Within DFT-r2SCAN, tetragonal Ta2NiPd11Al2 (I4/mmm, #139) is found to have a cell volume per atom of 14.6 Å³/atom.

Within DFT-PBEsol, tetragonal YAgS2 (P-421m, #113) is found to have a calculated band gap Eg of 1.22 eV.

Within DFT-HSE06, a neutral Pd_{Ag} center (site 3 of 3) in orthorhombic Pd3Ag5 (Cmmm, #65) (32 atoms per supercell) is found to have a density of states within about 0.4 eV of the Fermi energy of 0.256 states/eV per atom.

A Mo_{Si} center in orthorhombic Mg2SiO4 (Cmc21, #36) (1/6 substitution) was studied in DFT-PBEsol (remark: doubtful: two programs disagree under PBEsol), where its highest spin moment of any atom equals 1.085 μB.

triclinic Ge4Bi2TaNbO12 (P1, #1) was studied in rev-vdW-DF2 (remark: doubtful: the cells may differ in a second way, such as a distortion that only some of them made, so their differences needn't come from the stated change), where its cell volume per atom equals 16.6 Å³/atom.

A neutral V_{Ni} center in orthorhombic Ir2Ni (Pnma, #62) (24-atom simulation cell, Ir-rich chemical potentials) was studied in rev-vdW-DF2 (remark: doubtful: it includes the strain energy of another functional's geometry), where its E_f equals 1.96 eV.

Within DFT-r2SCAN, monoclinic La5YAs6(010) (C2/m, #12) (12.8 Å thick) is found to have a surface energy σ of 1.18 J m-2.

monoclinic Ba2V3O9 (P21, #4) was studied in PBEsol+DMFT, where its largest screened d-shell local moment in the paramagnetic phase equals 0.995 μB and its highest instantaneous on-site magnetic moment of the d electrons equals 1.579 μB.

monoclinic Mg6AuZn (C2/m, #12) was studied in DFT-r2SCAN, where its lattice parameter a equals 6.579 Å, its b-axis lattice constant equals 6.562 Å and its lattice constant c equals 8.033 Å.

Within DFT-r2SCAN, the (10-10) surface of hcp Sn (P63/mmc) (11.7 Å film) is found to have a work function of 4.19 eV. When Sn (β (white), I41/amd) is measured, the work function is 4.42 eV (photoelectric).

tetragonal Y3NbRu4(110) (P4/mmm, #123) (4.6 Å thick) was studied in HISS, where its calculated band gap Eg equals 0.00 eV.

monoclinic Pt2Pd2Ni5(100) (C2/m, #12) (5.2 Å thick) was studied in DFT-r2SCAN, where its work function equals 4.67 eV.